{"formula": "PbZn3SSe3", "sg": "Pmm2", "case": "+1.5% uniaxial strain along [010]", "xc": "r2SCAN", "mean atomic volume [Å3/atom]": 25.2}
{"formula": "Sn3S2Se2Te2", "sg": "No. 156", "xc": "HSE06+D3(BJ)", "calculated band gap [eV]": 0.00}